Computed values

crystal & space group & case & functional & remark & isotropic ²⁹Si hyperfine coupling a [MHz] & axial ²⁹Si hyperfine coupling b (A∥ = a + 2b) [MHz] \\
\hline
3C-SiC & F$\bar{4}$3m & (B$_{\mathrm{Si}}$–B$_{\mathrm{C}}$) defect complex, 3C polytype, charge -1, spin 1/2, about C3v symmetry, nucleus: Si with 3 C at 1.89 to 1.92 Å and 1 B at 1.93 Å, 1.93 Å from the atom with the most spin, mean of 3 alike & r²SCAN on HSE06 geometries & the isotropic part lacks core polarization & 11.0 & -1.41 \\